{"formula": "MnPdS2", "sg": "R-3m", "case": "(10-10) surface, 4.5 Å film", "xc": "DFT-HSE06", "density of electronic states g(E) within roughly 0.2 eV on either side of the Fermi level [states/eV per atom]": 0.252, "electron spin polarization in an energy window around EF [%]": -27.47, "largest single-site spin moment (m_max) [μ_B]": 3.943}
{"formula": "HfPt3Pd4", "sg": "Immm", "case": "(010) surface, 8.0 Å film", "xc": "DFT-HSE06", "density of electronic states g(E) within roughly 0.2 eV on either side of the Fermi level [states/eV per atom]": 0.514}
{"formula": "(1 0 1)-oriented tetragonal PtAu4 surface", "sg": "I4/m", "case": "3.4 Å film", "xc": "DFT-HSE06", "remark": "doubtful", "density of electronic states g(E) within roughly 0.2 eV on either side of the Fermi level [states/eV per atom]": 0.234}
{"formula": "rhombohedral Ta2AlC", "sg": "R3m", "xc": "r²SCAN+D3(BJ)-ATM+SOC", "density of electronic states g(E) within roughly 0.2 eV on either side of the Fermi level [states/eV per atom]": 0.322, "mean carrier speed at the Fermi energy [10⁵ m/s]": 5.513}